[HSE06, of the electrons alone, at long wavelengths] orthorhombic HfO5Y2 (Cmcm): Δn = 0.041, optical refractive index = 1.836
[DFT-r2SCAN] orthorhombic PbS4SnTa2 (Pmm2), nonmagnetic calculation: volume = 21.5 Å³/atom
[r2SCAN+rVV10] monoclinic AgInPb2S4 (P2/m): volume = 22.6 Å³/atom
[Boltzmann equation in PET-MAD, on a structure that the potential relaxed and DFT didn't] monoclinic K2O3Zn2 (P2_1/c), temperature: 300: orientationally averaged κph at T = 300 K from the BTE with MLIP force constants = 3.49 W m-1 K-1, BTE-calculated κ_latt in the direction of easiest heat flow at 300 K (ML interatomic potential) = 4.28 W m-1 K-1, lattice contribution to the thermal conductivity at 300 K, minimized over direction (Boltzmann equation, ML interatomic potential) = 2.93 W m-1 K-1, lattice thermal conductivity anisotropy ratio κ_max/κ_min at 300 K (BTE, machine-learned potential) = 1.46, mean phonon thermal conductivity κph at 300 K for isotopically pure material (Boltzmann transport, machine-learned force field) = 3.51 W m-1 K-1, mean ratio of phonon linewidth to phonon frequency at 300 K from the Boltzmann equation with MLIP force constants = 3.0 %
[DFT-r2SCAN] hexagonal AlMgZn (P-62m): magnetic moment = 0.00 μB/atom
[DFT-r2SCAN] tetragonal BaCdLa2O5 (I4/mcm): magnetic moment = 0.00 μB/atom
[DFT-HSE06] Y3Sb5O12 (I-43m): computed energy band gap = 4.19 eV
[DFT-r2SCAN] tetragonal AlFe4Ti2V (P4/mmm): computed energy band gap = 0.00 eV